Calculated properties

formula & system & functional & remark & position of the slab's lowest empty electronic level after the step and loss of any gaseous product (vacuum level set to zero) [eV] \\
\hline
slab of Si(111) whose top-layer atoms are each capped with one F & etch step (*Si)3SiF + H2O(g) → (*Si)3Si(OH) + HF(g) (H2O replacing F), 1.15 nm² cell & HSE06-D3(BJ)//r2SCAN+rVV10 & its k-points omit Γ, so the gap may be too wide & -5.15 \\